EuIrAl4Si2 (P4/mmm), Rh substituting for Ir, 1 in 4 by HSE06 (remark: doubtful: it includes the strain energy of another functional's geometry) -> energy of substitution 0.06 eV
GaSc$_{5}$Te$_{4}$(100) surface (I4/m), 9.1 Å film by LDA (remark: doubtful: it includes the strain energy of another functional's geometry) -> surface energy γ 1.03 J m-2
TaW3Nb (Fmm2) by r2SCAN -> Debye temperature Θ$_{D}$ from the average sound velocity 316.5 K
GaTa$_{2}$C MAX phase (P6$_{3}$/mmc), Ga-site Bi, 1 in 8 by BEEF-vdW (remark: doubtful: it includes the strain energy of another functional's geometry) -> energy of substitution 2.24 eV
Zn$_{4}$Pt$_{2}$Sr(001) surface (P4$_{2}$/mnm), 10.3 Å film by r2SCAN -> DOS near E$_{F}$ (about ±0.2 eV) 0.299 states/eV per atom
Ti2Pt3Se10 (C2/m), sheet, 2 layers by r2SCAN+D3(BJ) -> cleaving energy 0.43 J m-2
TiZr$_{3}$O$_{8}$ (I$\bar{4}$2m), neutral O vacancy (3-fold site), 24-atom cell, from the pure elements by SevenNet-0 (machine-learned potential) -> defect formation enthalpy ΔH$_{f}$ 5.77 eV
Ti2InGa (P4/mmm), neutral Ti vacancy, 32-atom cell, from the pure elements by MACE-MPA-0 (machine-learned potential) -> defect formation enthalpy ΔH$_{f}$ 1.44 eV
Rh$_{6}$YSi$_{4}$ (P$\bar{6}$m2) by optB86b-vdW -> DOS near E$_{F}$ (about ±0.4 eV) 0.377 states/eV per atom
Mo$_{3}$NbC$_{2}$N$_{2}$ (P$\bar{6}$m2), neutral N vacancy, 32-atom cell, from the pure elements by r2SCAN -> defect formation enthalpy ΔH$_{f}$ 3.24 eV
CoPS(100) surface (Pca2$_{1}$), 10.7 Å film by HSE12s -> calculated minimum direct band gap 1.327 eV
TiCs$_{2}$ClBr$_{5}$ (I4mm) by PET-OMat-S+D3(BJ) (machine-learned potential) -> Voigt–Reuss–Hill shear modulus 6.28 GPa, polycrystalline Young's modulus (Hill) 16.10 GPa, c$_{11}$ 22.15 GPa, c$_{12}$ 5.30 GPa, c$_{13}$ 9.44 GPa, c$_{33}$ 18.32 GPa